Calculations on an m-Hf<sub>0.5</sub>Zr<sub>0.5</sub>O<sub>2</sub> (-111) slab in vacuum (P21/c, 6 cation layers) (alternating Hf and Zr planes, bare slab, 2 In replacing Hf plus 1 O vacancy per 44 Å² in-plane cell, dopants in the topmost cation layer) with r2SCAN on r2SCAN+rVV10 geometries (remark: the same calculation in r2SCAN+rVV10 missed its lab check) yield a segregation energy from the film's middle (negative if favorable) of -0.889 eV per In.